Calculated properties

crystal & symmetry & system & method & calculated largest Eg near the Fermi energy [eV] & calculated HOMO-LUMO gap [eV] \\
\hline
PAsO4 & Pnma, orthorhombic & germanium incorporated on the phosphorus sublattice (GeP), sublattice concentration 1/8 & r2SCAN+rVV10 & 4.416 & 0.856 \\